{"compound": "MgCd2O3", "space_group": "Cmc21, No. 36", "method": "DFT (r2SCAN)", "distance between the nearest magnesium and oxygen atoms [Å]": 1.96, "distance between the nearest cadmium and oxygen atoms [Å]": 2.19}
{"compound": "La3MnGa5O14", "space_group": "P321", "method": "r²SCAN+U", "distance between the nearest gallium and oxygen atoms [Å]": 1.80, "distance between the nearest manganese and oxygen atoms [Å]": 1.92, "distance between the nearest lanthanum and oxygen atoms [Å]": 2.40}